Relaxed structures from a DFT study of interstitial B at the Si core of the 90° Shockley partial in SiC (F-43m)

They can include metastable forms and reference structures, such as a clean host or a free molecule. Learned potentials proposed many of the starting structures, and made any amorphous part.

The defect in the dipole's cell (BC288Si288, charge +1), relaxed in r2SCAN:
577
Lattice="15.0888 -15.1411 0.0158 16.9147 15.1411 -0.0209 0 0 12.3218" pbc="T T T"
C 12.053 -10.412 0.012
Si 13.835 -9.777 0.01
Si 19.147 -9.747 0.01
C 8.442 -7.877 0.019
C 13.822 -7.88 0.011
C 19.138 -7.874 0.012
Si 15.608 -7.254 0.01
Si 20.907 -7.26 0.015
Si 10.238 -7.234 0.014
C 15.644 -5.362 0.01
C 20.928 -5.386 0.016
C 10.266 -5.311 0.009
Si 22.699 -4.787 0.029
Si 6.593 -4.695 0.01
Si 12.088 -4.71 0.012
Si 17.433 -4.735 0.009
C 22.752 -2.902 0.028
C 27.842 -2.917 0.008
C 12.187 -2.815 0.015
C 17.538 -2.845 0.004
Si 14.033 -2.196 0.011
C 14.289 -0.311 0.013
Si 16.095 0.325 -0.002
C 16.279 2.212 0.004
C 27.266 2.159 0.005
C 11.065 2.333 0.002
Si 18.083 2.844 -0.001
Si 29.041 2.831 -0.008
Si 12.823 2.897 0.008
C 18.154 4.734 0.004
C 23.55 4.685 0.03
C 12.864 4.761 0.012
Si 25.351 5.333 0.006
Si 9.344 5.387 -0.003
Si 14.63 5.378 0.007
Si 19.951 5.355 0.007
C 9.339 7.239 0.005
C 14.634 7.254 0.009
C 19.966 7.253 0.003
Si 11.103 7.853 0.025
Si 16.399 7.887 0.002
Si 21.754 7.887 0.006
C 16.358 9.773 -0.004
C 21.727 9.789 -0.006
Si 12.825 10.356 0.008
Si 18.121 10.407 -0.009
Si 10.899 0.489 0.126
Si 23.545 2.757 0.066
C 11.079 9.714 0.051
Si 24.522 -2.323 0.172
C 25.055 -0.499 0.606
Si 8.7 0.503 0.895
C 26.588 -0.493 1.315
C 13.051 -12.934 1.544
Si 14.812 -12.295 1.545
C 14.737 -10.405 1.548
C 20.037 -10.384 1.539
Si 16.504 -9.771 1.548
C 16.491 -7.884 1.549
C 18.292 -5.37 1.549
C 7.548 -5.29 1.549
Si 9.358 -4.641 1.528
C 20.149 -2.871 1.544
C 3.81 -2.825 1.547
C 9.39 -2.665 1.492
Si 5.583 -2.15 1.54
Si 16.701 -2.204 1.543
Si 11.328 -2.142 1.542
C 22.171 -0.382 1.491
C 5.243 -0.277 1.509
C 16.946 -0.318 1.525
Si 3.44 0.333 1.516
Si 18.769 0.312 1.5
Si 30.169 0.313 1.506
C 3.263 2.224 1.522
C 18.965 2.2 1.531
C 8.463 2.314 1.455
Si 20.799 2.806 1.535
Si 4.992 2.886 1.513
Si 10.209 2.941 1.536
Si 15.43 2.853 1.546
C 15.496 4.738 1.547
C 20.848 4.711 1.544
C 26.243 4.67 1.54
C 10.222 4.789 1.548
Si 6.704 5.38 1.53
Si 17.277 5.369 1.544
C 17.289 7.259 1.543
C 22.667 7.256 1.55
Si 19.069 7.889 1.541
C 19.035 9.783 1.534
Si 15.46 10.396 1.537
Si 20.812 10.424 1.532
C 15.367 12.281 1.522
Si 17.104 12.93 1.518
C 16.884 14.822 1.509
Si 11.13 -9.802 1.554
C 11.129 -7.881 1.553
C 21.78 -7.9 1.552
Si 12.929 -7.252 1.552
Si 18.261 -7.252 1.55
Si 23.546 -7.296 1.558
Si 7.544 -7.23 1.56
C 23.541 -5.449 1.564
C 12.965 -5.349 1.555
Si 20.067 -4.755 1.552
Si 25.29 -4.838 1.629
Si 14.773 -4.729 1.551
C 14.881 -2.836 1.552
Si 21.924 -2.272 1.557
Si 26.963 -2.328 1.555
C 11.723 -0.286 1.594
Si 13.498 0.336 1.566
C 13.645 2.223 1.551
Si 26.268 2.728 1.552
Si 22.655 5.33 1.568
Si 11.992 5.383 1.552
C 11.988 7.243 1.562
Si 13.748 7.875 1.551
C 13.711 9.75 1.551
C 25.261 -2.995 1.717
C 24.384 2.109 1.657
Si 23.92 0.233 1.87
B 7.978 0.081 2.647
C 29.274 -0.335 3.006
Si 21.343 0.269 3.021
Si 27.398 0.266 2.961
Si 6.056 0.438 3.032
C 15.717 -12.926 3.082
Si 17.466 -12.288 3.081
C 12.049 -10.42 3.089
C 17.396 -10.404 3.085
Si 13.832 -9.781 3.087
Si 19.151 -9.767 3.083
C 8.441 -7.881 3.098
C 13.822 -7.885 3.089
C 19.133 -7.894 3.087
Si 15.607 -7.255 3.088
Si 20.896 -7.279 3.088
Si 10.234 -7.229 3.089
C 15.645 -5.364 3.089
C 20.904 -5.421 3.091
C 10.253 -5.291 3.085
Si 22.669 -4.847 3.097
Si 12.082 -4.703 3.094
Si 17.432 -4.735 3.088
Si 6.646 -4.65 3.093
C 22.675 -3.021 3.093
C 27.845 -2.902 3.102
C 12.166 -2.802 3.101
C 17.535 -2.847 3.085
C 6.633 -2.678 3.09
Si 2.862 -2.2 3.079
Si 14.034 -2.189 3.094
Si 19.327 -2.223 3.081
Si 8.576 -2.147 3.112
C 2.626 -0.309 3.065
C 14.32 -0.306 3.101
C 19.549 -0.335 3.06
Si 0.82 0.323 3.061
Si 16.122 0.326 3.081
Si 10.928 0.369 3.131
C 16.292 2.214 3.081
C 21.66 2.158 3.098
C 27.242 2.165 3.064
C 5.861 2.298 3.061
C 11.018 2.255 3.09
Si 18.094 2.843 3.076
Si 29.03 2.82 3.058
Si 7.61 2.877 3.054
Si 12.804 2.866 3.09
C 12.851 4.742 3.093
C 18.162 4.737 3.081
C 23.546 4.683 3.129
C 7.598 4.752 3.069
Si 25.352 5.328 3.087
Si 9.346 5.399 3.082
Si 14.625 5.369 3.087
Si 19.959 5.359 3.084
C 9.337 7.249 3.089
C 14.63 7.248 3.089
C 19.977 7.265 3.081
Si 11.107 7.85 3.107
Si 16.397 7.885 3.083
Si 21.77 7.903 3.086
C 11.089 9.7 3.133
C 16.358 9.772 3.077
C 21.759 9.829 3.074
Si 12.825 10.36 3.096
Si 18.121 10.407 3.072
C 18.023 12.296 3.059
Si 14.462 12.918 3.053
Si 23.534 2.758 3.186
Si 24.355 -2.348 3.269
C 9.192 -0.275 3.434
C 23.843 -0.513 3.733
C 22.305 -0.502 4.407
C 26.731 -0.379 4.546
C 13.037 -12.937 4.618
Si 14.806 -12.299 4.62
C 14.733 -10.408 4.626
C 20.039 -10.379 4.625
Si 11.148 -9.781 4.63
Si 16.502 -9.774 4.624
C 11.139 -7.871 4.627
C 16.488 -7.887 4.628
C 21.781 -7.889 4.627
Si 18.258 -7.256 4.625
Si 23.547 -7.282 4.644
Si 7.542 -7.237 4.64
Si 12.935 -7.248 4.629
C 18.287 -5.377 4.628
C 23.543 -5.43 4.65
C 7.546 -5.303 4.637
C 12.971 -5.349 4.629
Si 20.061 -4.768 4.627
Si 14.776 -4.729 4.63
C 20.135 -2.894 4.625
C 3.813 -2.824 4.617
C 14.886 -2.838 4.63
Si 21.907 -2.329 4.615
Si 26.957 -2.271 4.632
Si 5.583 -2.151 4.618
Si 16.703 -2.202 4.626
C 5.271 -0.269 4.593
C 16.943 -0.316 4.625
Si 3.46 0.338 4.599
Si 13.507 0.341 4.65
Si 18.748 0.316 4.607
Si 30.148 0.311 4.563
C 3.268 2.227 4.606
C 13.655 2.227 4.63
C 18.952 2.206 4.62
Si 20.779 2.82 4.623
Si 26.338 2.808 4.636
Si 4.995 2.891 4.606
Si 15.439 2.854 4.623
Si 10.225 2.961 4.63
C 15.5 4.74 4.626
C 20.841 4.721 4.629
C 26.278 4.713 4.622
C 10.227 4.8 4.623
Si 6.704 5.391 4.603
Si 11.998 5.39 4.635
Si 17.281 5.369 4.622
C 11.991 7.247 4.644
C 17.292 7.259 4.622
C 22.663 7.259 4.632
Si 13.752 7.875 4.631
Si 19.071 7.889 4.621
C 13.716 9.746 4.63
C 19.037 9.784 4.612
Si 15.462 10.4 4.616
Si 20.814 10.424 4.613
C 15.367 12.288 4.599
Si 17.106 12.933 4.595
C 16.884 14.825 4.569
Si 25.3 -4.824 4.687
Si 9.366 -4.683 4.652
C 25.276 -2.974 4.742
C 9.406 -2.755 4.688
Si 11.33 -2.153 4.665
C 11.713 -0.273 4.679
C 24.557 2.143 4.741
C 8.475 2.327 4.655
Si 22.648 5.34 4.65
Si 24.987 0.26 4.954
Si 8.749 0.536 4.983
C 2.635 -0.305 6.146
C 19.636 -0.338 6.107
C 29.357 -0.338 6.118
Si 0.814 0.324 6.138
Si 21.515 0.26 6.051
Si 27.564 0.265 6.078
C 21.691 2.158 6.14
C 18.03 12.302 6.139
Si 14.467 12.91 6.14
C 15.71 -12.925 6.158
Si 17.458 -12.284 6.157
C 12.053 -10.413 6.171
C 17.395 -10.398 6.162
Si 13.835 -9.777 6.169
Si 19.147 -9.744 6.156
C 8.442 -7.882 6.181
C 13.822 -7.881 6.17
C 19.138 -7.872 6.163
Si 15.608 -7.254 6.169
Si 20.906 -7.254 6.166
Si 10.242 -7.249 6.174
C 15.645 -5.362 6.171
C 20.927 -5.382 6.171
C 10.276 -5.339 6.171
Si 22.699 -4.785 6.188
Si 6.593 -4.706 6.175
Si 12.093 -4.72 6.173
Si 17.433 -4.734 6.168
C 22.752 -2.901 6.188
C 27.843 -2.914 6.168
C 6.513 -2.813 6.169
C 12.201 -2.824 6.178
C 17.539 -2.845 6.167
Si 2.872 -2.195 6.16
Si 8.308 -2.182 6.174
Si 14.045 -2.197 6.174
Si 19.339 -2.221 6.157
C 7.74 -0.328 6.213
C 14.318 -0.313 6.181
Si 16.111 0.325 6.165
Si 6.017 0.374 6.161
Si 10.952 0.531 6.198
C 16.286 2.214 6.166
C 27.267 2.159 6.164
C 5.878 2.264 6.15
C 11.094 2.37 6.172
Si 18.088 2.845 6.16
Si 23.545 2.756 6.227
Si 29.042 2.831 6.151
Si 12.849 2.915 6.171
Si 7.581 2.967 6.151
C 18.157 4.735 6.165
C 23.549 4.683 6.191
C 7.579 4.806 6.154
C 12.876 4.775 6.173
Si 25.351 5.329 6.167
Si 9.347 5.404 6.164
Si 14.639 5.386 6.169
Si 19.952 5.355 6.168
C 9.341 7.25 6.168
C 14.639 7.261 6.17
C 19.966 7.254 6.164
Si 11.106 7.86 6.187
Si 16.403 7.892 6.163
Si 21.753 7.885 6.169
C 11.081 9.719 6.212
C 16.363 9.778 6.157
C 21.726 9.788 6.157
Si 12.827 10.359 6.168
Si 18.126 10.412 6.152
Si 24.522 -2.322 6.333
C 25.055 -0.499 6.767
C 26.588 -0.491 7.475
Si 8.681 0.52 7.518
C 9.41 -2.755 7.648
C 13.05 -12.933 7.702
Si 14.811 -12.294 7.702
C 14.737 -10.404 7.707
C 20.026 -10.357 7.691
Si 11.131 -9.806 7.715
Si 16.504 -9.77 7.704
C 11.131 -7.889 7.716
C 16.491 -7.884 7.708
C 21.773 -7.871 7.708
Si 12.93 -7.255 7.714
Si 18.261 -7.251 7.707
Si 23.545 -7.285 7.72
Si 7.542 -7.236 7.723
C 12.968 -5.352 7.717
C 18.292 -5.37 7.708
C 23.541 -5.441 7.726
C 7.547 -5.301 7.712
Si 20.067 -4.753 7.711
Si 9.367 -4.682 7.689
Si 14.775 -4.731 7.714
C 20.15 -2.87 7.705
C 3.813 -2.816 7.711
C 14.883 -2.838 7.718
Si 21.925 -2.272 7.718
Si 26.963 -2.327 7.716
Si 11.325 -2.157 7.691
Si 16.702 -2.205 7.708
Si 5.586 -2.139 7.72
C 22.171 -0.382 7.653
C 5.263 -0.253 7.728
C 11.691 -0.278 7.718
C 16.945 -0.319 7.697
Si 3.444 0.346 7.701
Si 13.488 0.34 7.709
Si 18.768 0.311 7.666
Si 30.17 0.314 7.66
C 3.25 2.233 7.683
C 13.653 2.226 7.711
C 18.964 2.2 7.694
C 8.454 2.335 7.673
Si 26.268 2.727 7.712
Si 20.798 2.805 7.698
Si 4.965 2.92 7.671
Si 15.435 2.854 7.707
Si 10.22 2.957 7.709
C 15.498 4.739 7.708
C 20.847 4.71 7.706
C 26.243 4.667 7.701
C 10.222 4.799 7.711
Si 22.654 5.328 7.73
Si 6.687 5.421 7.682
Si 11.996 5.389 7.713
Si 17.279 5.37 7.705
C 11.989 7.247 7.723
C 17.291 7.261 7.704
C 22.666 7.252 7.712
Si 13.75 7.878 7.712
Si 19.07 7.891 7.702
C 13.713 9.752 7.711
C 19.037 9.787 7.696
Si 15.461 10.398 7.697
Si 20.814 10.429 7.695
C 15.368 12.283 7.681
Si 17.105 12.932 7.676
C 16.887 14.824 7.656
Si 25.291 -4.834 7.79
C 24.384 2.108 7.818
C 25.262 -2.992 7.878
Si 23.92 0.233 8.032
C 9.145 -0.293 9.096
Si 27.398 0.266 9.121
C 15.706 -12.924 9.242
Si 17.452 -12.281 9.243
C 17.391 -10.399 9.246
Si 13.833 -9.781 9.249
Si 19.143 -9.754 9.244
C 19.13 -7.885 9.248
C 10.257 -5.308 9.248
C 17.537 -2.849 9.248
C 6.641 -2.657 9.245
Si 2.851 -2.196 9.24
Si 19.328 -2.225 9.244
Si 8.597 -2.124 9.212
C 2.59 -0.306 9.22
C 19.549 -0.336 9.224
C 29.275 -0.334 9.162
Si 0.801 0.324 9.216
Si 16.101 0.326 9.245
Si 21.343 0.269 9.184
C 11.025 2.243 9.239
C 16.286 2.212 9.245
C 27.242 2.165 9.224
C 5.807 2.374 9.216
Si 18.091 2.841 9.239
Si 29.031 2.82 9.219
Si 12.801 2.863 9.249
Si 7.559 2.982 9.203
C 18.16 4.735 9.243
C 7.575 4.821 9.216
Si 25.352 5.327 9.249
Si 9.342 5.408 9.246
Si 14.623 5.367 9.248
Si 19.958 5.358 9.246
C 14.629 7.246 9.25
C 19.976 7.265 9.242
Si 16.396 7.884 9.244
Si 21.77 7.904 9.247
C 16.356 9.77 9.238
C 21.759 9.832 9.235
Si 18.119 10.406 9.233
C 18.016 12.294 9.22
Si 14.461 12.918 9.213
C 12.05 -10.42 9.252
C 8.442 -7.884 9.26
C 13.823 -7.885 9.252
Si 15.608 -7.256 9.25
Si 20.892 -7.267 9.25
Si 10.237 -7.236 9.253
C 15.646 -5.366 9.252
C 20.903 -5.413 9.253
Si 22.669 -4.843 9.259
Si 12.08 -4.704 9.254
Si 17.434 -4.737 9.25
Si 6.647 -4.639 9.254
C 22.676 -3.018 9.255
C 27.845 -2.902 9.263
C 12.159 -2.798 9.26
Si 14.023 -2.192 9.255
C 14.273 -0.306 9.265
Si 10.888 0.362 9.27
Si 5.966 0.52 9.297
C 21.66 2.157 9.26
Si 23.534 2.757 9.348
C 12.849 4.739 9.252
C 23.546 4.682 9.291
C 9.338 7.257 9.251
Si 11.108 7.852 9.269
C 11.09 9.702 9.294
Si 12.825 10.361 9.257
Si 24.356 -2.346 9.431
C 23.844 -0.513 9.895
Si 8.063 0.531 10.32
C 22.306 -0.502 10.569
C 26.733 -0.379 10.707
Si 30.141 0.31 10.724
C 8.427 2.322 10.709
C 16.869 14.824 10.729
C 13.034 -12.937 10.781
Si 14.802 -12.299 10.784
C 14.733 -10.408 10.79
C 20.025 -10.359 10.794
Si 11.149 -9.779 10.794
Si 16.501 -9.773 10.789
C 11.139 -7.868 10.794
C 16.488 -7.887 10.791
C 21.776 -7.876 10.792
Si 18.259 -7.256 10.791
Si 23.546 -7.28 10.807
Si 7.542 -7.233 10.799
Si 12.934 -7.246 10.791
C 18.288 -5.378 10.792
C 23.543 -5.428 10.812
C 7.546 -5.297 10.795
C 12.968 -5.345 10.791
Si 20.061 -4.768 10.793
Si 25.3 -4.824 10.849
Si 9.362 -4.667 10.797
Si 14.775 -4.729 10.791
C 20.137 -2.895 10.788
C 3.799 -2.829 10.775
C 14.881 -2.837 10.791
C 9.403 -2.739 10.802
Si 21.907 -2.329 10.777
Si 26.958 -2.271 10.793
Si 11.298 -2.155 10.821
Si 16.698 -2.205 10.787
Si 5.562 -2.137 10.77
C 5.129 -0.272 10.764
C 16.929 -0.318 10.783
Si 3.385 0.339 10.77
Si 13.443 0.342 10.815
Si 18.741 0.315 10.767
C 3.241 2.233 10.77
C 13.639 2.222 10.791
C 18.949 2.205 10.782
Si 15.428 2.849 10.785
Si 20.777 2.819 10.785
Si 26.339 2.808 10.798
Si 4.961 2.918 10.772
Si 10.189 2.905 10.769
C 15.494 4.735 10.787
C 20.84 4.72 10.79
C 26.279 4.713 10.784
C 10.214 4.766 10.779
Si 22.648 5.34 10.811
Si 6.691 5.411 10.768
Si 11.984 5.373 10.794
Si 17.277 5.366 10.784
C 11.985 7.236 10.804
C 17.288 7.256 10.783
C 22.663 7.26 10.792
Si 13.746 7.868 10.792
Si 19.068 7.886 10.782
C 13.713 9.741 10.791
C 19.033 9.78 10.773
Si 15.458 10.396 10.777
Si 20.809 10.422 10.772
C 15.362 12.285 10.76
Si 17.099 12.931 10.756
C 25.276 -2.974 10.903
C 11.59 -0.271 10.86
C 24.558 2.143 10.903
Si 24.988 0.26 11.115
C 7.735 -0.306 11.919
Si 8.294 -2.125 12.244
Si 21.515 0.26 12.211
Si 27.564 0.264 12.242
C 15.704 -12.926 12.325
Si 17.452 -12.284 12.327
C 17.394 -10.398 12.33
C 6.511 -2.803 12.32
Si 2.859 -2.197 12.319
Si 19.338 -2.221 12.318
C 2.583 -0.311 12.314
C 19.635 -0.339 12.265
C 29.356 -0.339 12.283
Si 0.79 0.321 12.306
Si 5.991 0.356 12.26
C 21.692 2.158 12.301
C 5.864 2.254 12.287
Si 7.572 2.94 12.263
C 7.577 4.789 12.297
C 18.021 12.295 12.3
Si 14.466 12.908 12.302
